Calculated properties

compound & system & theory & remark & core-level Hf 4f7/2 binding-energy shift (relative to the substrate's own line) [eV] & initial-state part of the Hf 4f7/2 shift (relative to the substrate's own line) [eV] & final-state (screening) part of the Hf 4f7/2 shift (relative to the substrate's own line) [eV] \\
\hline
amorphous HfO2 with 6.7 OH per nm² & surface Hf atom (bonded to 6 O, and to N of the adsorbate; 3.0 Å below the adsorbate-free surface's top heavy atom) beside the adsorbed product of the step O-Hf(NMe2)3* + H2O → O-Hf(NMe2)2(OH)* + HNMe2 (earlier: Hf(NMe2)4 binds at O-H and loses NMe2 as HNMe2), coverage 0.84 per nm² & r²SCAN ΔSCF on r²SCAN+rVV10 geometries & its lab check passed, but had no case like this; one small patch, and a learned potential made the glass; the product may have lower forms; less sure for a transition metal in a compound & 0.46 & 0.45 & 0.01 \\